Formula; Symmetry; System; Method; Remark; Result
Li2Sn(OH)6·2H2O; P21/c, monoclinic; -; r2SCAN+rVV10; -; bulk modulus 49 GPa
ZnSi36C36; P-3m1, trigonal; (0001) facet; DFT (r2SCAN); -; surface energy 3.33 J/m2
Al2Ge2O7; C2/c, monoclinic; temperature: 300; DFT (r2SCAN); -; "lattice thermal conductivity in its best direction at 300 K by the Boltzmann equation in r2SCAN 12.05 W/(m K); mean lattice thermal conductivity with one isotope of each element at 300 K by the Boltzmann equation in r2SCAN 12.00 W/(m K); share of the heat-carrying phonons' scattering that is by four-phonon collisions at 300 K by the Boltzmann equation in r2SCAN 9.4 %; free path beyond which half of the heat is carried at 300 K by the Boltzmann equation in r2SCAN 110.7 nm; lattice thermal conductivity along a at 300 K by the Boltzmann equation in r2SCAN 11.79 W/(m K); lattice thermal conductivity along b at 300 K by the Boltzmann equation in r2SCAN 12.00 W/(m K)"
PtRb2Se2; Immm, orthorhombic; temperature: 300; r2SCAN+rVV10; -; "lattice thermal conductivity in its best direction at 300 K by the Boltzmann equation in r2SCAN 5.06 W/(m K); mean lattice thermal conductivity with one isotope of each element at 300 K by the Boltzmann equation in r2SCAN 2.76 W/(m K); share of the heat-carrying phonons' scattering that is by four-phonon collisions at 300 K by the Boltzmann equation in r2SCAN 12.3 %; free path beyond which half of the heat is carried at 300 K by the Boltzmann equation in r2SCAN 18.6 nm; lattice thermal conductivity along a at 300 K by the Boltzmann equation in r2SCAN 1.63 W/(m K); lattice thermal conductivity along b at 300 K by the Boltzmann equation in r2SCAN 1.47 W/(m K)"
SbSe; Cmce, orthorhombic; -; r2SCAN+rVV10; -; "shear modulus 17 GPa; Young's modulus 43 GPa"
BiNiCoZr2BaSb2; P3m1, trigonal; temperature: 300; Boltzmann equation in PET-MAD, on a structure that the potential relaxed and DFT didn't; -; "share of the lattice thermal conductivity that is tunnelling between modes at 300 K by the Boltzmann equation in a learned potential 3.00 %; share of the heat-carrying phonons' scattering that is by four-phonon collisions at 300 K by the Boltzmann equation in a learned potential 4.0 %; free path beyond which half of the heat is carried at 300 K by the Boltzmann equation in a learned potential 29.1 nm; lattice thermal conductivity along a at 300 K by the Boltzmann equation in a learned potential 4.07 W/(m K); lattice thermal conductivity along b at 300 K by the Boltzmann equation in a learned potential 4.07 W/(m K); lattice thermal conductivity along c at 300 K by the Boltzmann equation in a learned potential 2.53 W/(m K)"
Se9S; P3121, trigonal; (11-21) facet; r2SCAN+rVV10; may be polar; surface energy 0.24 J/m2
monoclinic ZnAs2; -; (102) facet; DFT (r2SCAN); -; surface energy 0.59 J/m2
Hf2B2C; R-3m, rhombohedral; -; DFT (r2SCAN); -; "density 11.84 g/cm³; energy above competing phases 34 meV/atom; cohesive energy 7.62 eV/atom; states at Fermi level 0.09 per eV per atom"
Ga6CaAs6; R-3m, rhombohedral; -; DFT (r2SCAN); -; "density 5.06 g/cm³; cohesive energy 3.33 eV/atom"
Cu2BaO4; P4/mnc, tetragonal; -; HSE06+D3; -; magnetic moment 0.00 μB/atom
Sn2TiO4; P42/mbc, tetragonal; -; r2SCAN+rVV10; -; formation energy -2.26 eV/atom
Ti4C3S; P63/mmc, hexagonal; -; DFT (r2SCAN); -; "density 4.77 g/cm³; energy above competing phases 11 meV/atom; cohesive energy 6.76 eV/atom; states at Fermi level 0.20 per eV per atom"
Sr3Hg3Sb4; I-43d; -; r2SCANh; -; formation energy -0.73 eV/atom
Pb2Tm2Ca4CO; P4/mmm, tetragonal; (001) facet; DFT (r2SCAN); -; surface energy 0.90 J/m2
Zr3BN; Cmcm, orthorhombic; -; DFT (r2SCAN); -; magnetic moment 0.00 μB/atom